cubic Ag(110) deposited on cubic IrAs3(110), coincidence cell 3 / r²SCAN+rVV10 (remark: this method failed a lab check: work of separation) / W_sep 2.05 J/m²
BiScHf2O8 (P2) / GGA-PBEsol / E_form -2.77 eV per atom
ErIr2Pt (P4/mmm) / GGA-PBEsol / bulk modulus B 235 GPa
P-1 Te3SeO8(001) on Pnma SnSe(100) / r²SCAN+rVV10 / W_sep 0.308 J/m² / minimum atom–atom distance between film and substrate 3.23 Å / interfacial dipole -0.0104 eV